crystal & space group & system & method & remark & result \\
\hline
Li3CeBi2 & P-3m1 & - & HISS & - & computed band gap 0.39 eV \\
V$_{3}$Cr & #123 & - & DFT (r2SCAN) & - & lowest optical phonon at the zone centre (negative if imaginary) 141.7 cm⁻¹ \\
Ta2Nb2CN & P3m1 & +1% biaxial strain in the (11-20) plane & DFT (r2SCAN) & - & lattice constant a 3.135 Å; lattice constant c 9.891 Å; density 11.42 g/cm³; mean distance to the nearest neighbour 2.181 Å; shortest distance from C to its first shell of neighbours 2.185 Å; longest distance from C to its first shell of neighbours 2.216 Å \\
Sn7Ge9 & P3m1 & - & DFT (PBEsol) & - & formation energy 0.07 eV per atom \\
ZrNbAl & #139 & - & DFT-LDA & - & density of states within about 0.4 eV of the Fermi level 0.855 states/eV per atom \\
silver aluminate & #194 & +3% uniaxial strain along [0001], other dimensions held & DFT-LDA & - & energy relative to the unstrained cell 15.29 meV/atom; uniaxial stress, positive in tension 14.57 GPa \\
Hf2CdC & R-3m & - & DFT (PBEsol) & without LO-TO splitting & highest zone-center phonon frequency 607 cm⁻¹ \\
Ti4Pt4Pb3Si & Amm2 & on the lattice of Ti4Pt4Ge3Si & DFT (PBEsol) & - & computed band gap 0.69 eV \\